- defect pyrochlore CsW2O6, (001) in-plane biaxial strain of +2%: PBEsol (remark: doubtful) DOS near E_F (about ±0.4 eV) 0.500 states/eV per atom
- Er2Co3Ge5 (C2/c): PBE mean atomic volume 16.1 Å3/atom
- Sn4S3Se5 (Cm, no. 8): SevenNet-l3i5+D3(BJ) (machine-learned potential) G_VRH 16.34 GPa, isotropic Young's modulus in the Voigt–Reuss–Hill (VRH) scheme 41.57 GPa, VRH Poisson's ratio 0.272
- LaNiB2 (P4_1, no. 76): PBE ΔH_f -0.28 eV per atom
- Li3Ag (Fm-3m): r2SCAN+D3(BJ) elastic stiffness coefficient c44 21.19 GPa, VRH Poisson's ratio 0.369
- ZnCdO2 (P4/mmm, no. 123): PBEsol DOS at E_F 0.054 states/eV per atom
- tetragonal PbTiO3 (P4mm), +1.6% uniaxial strain along [001], other dimensions held: PW91 calculated E_g (direct) 2.900 eV
- α-tungsten(VI) oxide (P4/ncc, no. 130), (001) in-plane biaxial strain of +3.6%: PBEsol (remark: doubtful) hole effective mass m_h* harmonically averaged over directions 1.647 m_e
- InSbTe3 (C2/m, no. 12): PBE+D3(BJ) ΔH_f -0.19 eV per atom
- MgNbOs2C4 (P4mm, no. 99): LDA DOS near E_F (about ±0.2 eV) 0.311 states/eV per atom
- copper(II) chromate (CuCrO4), two-dimensional crystal: RPBE DOS near E_F (about ±0.2 eV) 0.417 states/eV per atom, spin polarization P close to the Fermi level 44.81 %
- CsPt2Se3 (R-3m, no. 166), in the CsPt2S3 lattice: r2SCAN average nearest-neighbor distance 2.621 Å, ⟨d⟩ from the Se site to its 3 NNs 2.453 Å